According to B3LYP-D4/C-PCM with no outer waters, Al(C2H7O7P2)(H2O)4²⁺ (aq) (octahedral, singlet, ligand bound by 2 phosphoryl O, protonated at alcohol O and phosphoryl O ×3; ligand, in any protonation state: 1-hydroxyethane-1,1-diphosphonate) has a shortest bond length from Al to the ligand's phosphoryl O of 1.840 Å, a longest bond length from Al to the ligand's phosphoryl O of 1.888 Å, a shortest Al–O(aqua) bond length of 1.921 Å and a max. aluminum–water bond length r(Al–Ow) of 1.929 Å.